FeNiTe (space group P-3m1) by SOGGA → DOS near E_F (about ±0.2 eV) 0.723 states/eV per atom, spin polarisation near the Fermi level -10.15 %, largest atomic spin magnetic moment 2.447 μ_B, spin-orbit-induced magnetic anisotropy energy (positive for an easy axis) 0.022 meV atom⁻¹, K_MCA (> 0 for an easy axis) 0.203 MJ/m³, atomic orbital magnetic moment (most magnetic element) 0.049 μ_B
Ti2NbSiGe5 (space group C2), at p = 4 GPa by HSE03 → DOS near E_F (about ±0.2 eV) 0.268 states/eV per atom
Zr2Ag2In3Sn (space group Fmmm) by DFT (r2SCAN) → DOS near E_F (about ±0.2 eV) 0.338 states/eV per atom
HfCuSn (space group P-62m) by DFT (r2SCAN) (remark: doubtful: the k-mesh, or the interpolation on it, may be too coarse) → DOS near E_F (about ±0.2 eV) 0.422 states/eV per atom